Calculated properties

crystal, symmetry, system, functional, remark, CBM effective mass [m₀]
zirconium oxide (ZrO2), No. 29, (001)-plane biaxial strain: -0.5%, DFT (PBEsol), doubtful, 1.23
Sn3ZrS8, -, free-standing 2D crystal, DFT (PBE), -, 0.37
HfZrO4, P-4m2, "+1.6% biaxial strain in the (001) plane, other dimensions held", DFT (PBE), -, 0.86
NiLi2H4, No. 139, using the Li2PdH4 cell parameters, DFT (PBEsol), -, 0.43
In2B4N3P3, Amm2, -, PBE+D3(BJ), doubtful, 0.49
Al4PAs3, Pmm2, -, DFT (PBE), -, 0.30
InPS4, No. 82, -, DFT-LDA, -, 0.41
monoclinic aluminium niobate, No. 12, -, PW91, doubtful, 1.33
ZnSnO2, P21/m, -, vdW-DF-cx, -, 0.46
Li5PS4Cl2, No. 38, (001)-plane biaxial strain: +1%, DFT (PBE), -, 1.29
AuNaBr2, No. 166, at 1 GPa, WC, -, 0.23
SnGeHfSiO8, No. 44, -, DFT (PBE), -, 0.30